DFT results

| compound | system | functional | remark | intrinsic coercive field from max. dE/dP along the path, forward switching [MV/cm] | intrinsic switching field from the maximum slope of the energy path, backward [MV/cm] |
|---|---|---|---|---|---|
| polar orthorhombic (Pca21) Hf0.5Zr0.5O2 with Ba on 3.12% of the cation sites and compensating vacancies on 1.56% of the O sites | (111) film at 0% biaxial strain, one quasi-random Zr16Hf15BaO63 cell, uniform polarization reversal with oxygen crossing the cation planes, through Pbcm | r²SCAN | the same calculation in r2SCAN+rVV10 missed its lab check; real films switch at far lower fields | 17.8 | 16.7 |
| Y,Ta-codoped polar orthorhombic HfO2 (Pca2₁) with 6.25% Y and 6.25% Ta on the cation sites | uniform cation-plane-crossing switching path through Pbcm (oxygen crosses), (001) film, ε_biax = 0%, one quasirandom Hf28Y2Ta2O64 cell | r2SCAN+rVV10 | this method missed its lab check; real films switch at far lower fields | 17.8 | 17.8 |
| wurtzite GaN with Ca on 16.7% of the cation sites and Zr on 16.7% of the cation sites | (0001) film at 0% biaxial strain, one quasi-random Ga32Ca8Zr8N48 cell, uniform polarization reversal through the layered hexagonal structure | r²SCAN | the same calculation in r2SCAN+rVV10 missed its lab check; real films switch at far lower fields | 27.1 | 27.6 |
| Y-doped polar orthorhombic HfO2 (Pca2₁) with Y on 6.25% of cation sites and charge-compensating vacancies on 1.56% of O sites | Hf30Y2O63 SQS (one configuration), (001) film strained biaxially by -2%, collective polarization reversal, o-t-o path | r2SCAN+rVV10 | this method missed its lab check; real films switch at far lower fields | 15.7 | 11.1 |
| Zn-substituted wurtzite BeO (50% cation-site substitution) | σ = 0, Be24Zn24O48 SQS (one configuration), homogeneous P reversal, wurtzite → h-BN-like → inverted wurtzite | r²SCAN | the same calculation in r2SCAN+rVV10 missed its lab check; real films switch at far lower fields | 31.6 | 31.5 |
| Tb-doped polar orthorhombic HfO2 (Pca2₁) with Tb on 12.5% of cation sites and charge-compensating vacancies on 3.12% of O sites | fully relaxed, one Hf28Tb4O62 SQS, uniform switching through the tetragonal P4_2/nmc structure | r²SCAN | the same calculation in r2SCAN+rVV10 missed its lab check; real films switch at far lower fields | 10.3 | 2.7 |
| Mg-doped polar orthorhombic HfO2 (Pca2₁) with Mg on 6.25% of cation sites and charge-compensating vacancies on 3.12% of O sites | Hf30Mg2O62 SQS (one configuration), (111) film strained biaxially by -2%, collective polarization reversal, o-t-o path | r2SCAN+rVV10 | this method missed its lab check; the tetragonal structure is distorted; real films switch at far lower fields | 12.5 | 7.9 |
| wurtzite AlN with 16.7% Mg and 16.7% Ti on the cation sublattice | film orientation (0001), biaxial strain +2%, one Al32Mg8Ti8N48 SQS, switching path: uniform, via layered hexagonal | r²SCAN | the same calculation in r2SCAN+rVV10 missed its lab check; real films switch at far lower fields | 15.5 | 15.0 |
| wurtzite AlN with 8.33% Ca and 8.33% Hf on the cation sublattice | film orientation (0001), biaxial strain +1%, one Al40Ca4Hf4N48 SQS, switching path: uniform, via layered hexagonal | PBEsol | the same calculation in r2SCAN+rVV10 missed its lab check; real films switch at far lower fields | 24.3 | 23.0 |
| wurtzite AlN with 16.7% Ca and 16.7% Si on the cation sublattice | film orientation (0001), biaxial strain 0%, one Al32Ca8Si8N48 SQS, switching path: uniform, via layered hexagonal | r²SCAN | the same calculation in r2SCAN+rVV10 missed its lab check; real films switch at far lower fields | 42.3 | 44.0 |
| Sn-substituted wurtzite ZnO (cation-site fraction 2.08%) with compensating cation vacancies (cation-site fraction 2.08%) | σ = 0, Zn46SnO48 SQS (one configuration), homogeneous P reversal, wurtzite → h-BN-like → inverted wurtzite | r²SCAN | the same calculation in r2SCAN+rVV10 missed its lab check; real films switch at far lower fields | 14.0 | 14.2 |